First-principles data

formula & space group & theory & elastic constant (C11) [GPa] & elastic constant (C12) [GPa] & elastic constant (C13) [GPa] & elastic constant (C33) [GPa] & elastic constant (C44) [GPa] & elastic constant (C15) [GPa] \\
\hline
CaO6SnTe & #149 & DFT-r2SCAN & 253 & 118 & 55.8 & 112 & 46.1 & -10.3 \\